{"formula": "BaSi(001)", "sg": "#63", "case": "film 8.2 angstroms in thickness", "xc": "DFT (PBE)", "DOS within ~0.2 eV of EF [states/eV per atom]": 0.895}
{"formula": "NbTiO4", "sg": "#65", "xc": "r2SCAN meta-GGA", "DOS within ~0.2 eV of EF [states/eV per atom]": 0.571}
{"formula": "TiGeSi(100)", "sg": "#15", "case": "film 6.4 angstroms in thickness", "xc": "DFT (PBE)", "DOS within ~0.2 eV of EF [states/eV per atom]": 0.644}
{"formula": "hcp Ru(0001)", "sg": "#194", "case": "film 17.2 angstroms in thickness", "xc": "PBEsol+SOC", "DOS within ~0.2 eV of EF [states/eV per atom]": 1.020}
{"formula": "NiCoSi2(010)", "sg": "#31", "case": "film 10.3 angstroms in thickness", "xc": "r2SCAN meta-GGA", "DOS within ~0.2 eV of EF [states/eV per atom]": 0.648}
{"formula": "Mn3Ir", "sg": "P63/mmc", "case": "(0001) surface, 4.0 Å film", "xc": "DFT (PBE)", "remark": "doubtful", "DOS within ~0.2 eV of EF [states/eV per atom]": 1.216}
{"formula": "L12 NiFe3(111)", "case": "film 4.0 angstroms in thickness", "xc": "DFT (PBEsol)", "DOS within ~0.2 eV of EF [states/eV per atom]": 1.182, "degree of spin polarisation around EF [%]": -66.44, "maximum local spin moment [Bohr magnetons]": 2.620}
{"formula": "cubic PdSe2(010)", "case": "film 12.5 angstroms in thickness", "xc": "DFT (PBEsol)", "DOS within ~0.2 eV of EF [states/eV per atom]": 0.459}
{"formula": "WC-type NbN(11-20)", "case": "film 8.8 angstroms in thickness", "xc": "DFT (PBEsol)", "DOS within ~0.2 eV of EF [states/eV per atom]": 0.561}
{"formula": "Al", "case": "(311) film, about 11 Å thick, with In for the outermost Al", "xc": "DFT (PBEsol)", "remark": "doubtful", "DOS within ~0.2 eV of EF [states/eV per atom]": 0.345}
{"formula": "In2Pd", "case": "slab model of the (010) surface, ~7 Å thick ({100} of the parent tetragonal lattice), outermost In replaced by Ga", "xc": "r2SCAN meta-GGA", "remark": "doubtful", "DOS within ~0.2 eV of EF [states/eV per atom]": 0.361}
{"formula": "MgNi", "sg": "#221", "xc": "r²SCAN+rVV10", "DOS within ~0.2 eV of EF [states/eV per atom]": 0.568, "mean Fermi speed [10⁵ m/s]": 4.111}
{"formula": "IrO2", "sg": "P42/mnm", "case": "(100) surface, 4.5 Å film", "xc": "DFT (PBEsol)", "DOS within ~0.2 eV of EF [states/eV per atom]": 0.918}
{"formula": "body-centered cubic Nb(110)", "case": "film 7.0 angstroms in thickness", "xc": "WC", "DOS within ~0.2 eV of EF [states/eV per atom]": 1.372}
{"formula": "GaSb(100)", "sg": "#119", "case": "film 16.3 angstroms in thickness", "xc": "DFT-LDA", "remark": "doubtful", "DOS within ~0.2 eV of EF [states/eV per atom]": 0.427}
{"formula": "Pd3Co(111)", "sg": "#221", "case": "film 6.7 angstroms in thickness", "xc": "LDA (VWN)", "DOS within ~0.2 eV of EF [states/eV per atom]": 1.631, "degree of spin polarisation around EF [%]": -70.47, "maximum local spin moment [Bohr magnetons]": 2.157}